First-principles data

formula; space group; case; theory; d_min(Cu–P), q = +1 [Å]; distance of the Cu atom from the lattice site, charge +1 [Å]; d_min(Cu–P), q = 0 [Å]; distance of the Cu atom from the lattice site, charge 0 [Å]; d_min(Cu–P), q = -1 [Å]; distance of the Cu atom from the lattice site, charge -1 [Å]
zinc-blende BP; F-43m; Cu substituting for B; HSE06 hybrid DFT; 2.13; 0.11; 2.11; 0.08; 2.11; 0.06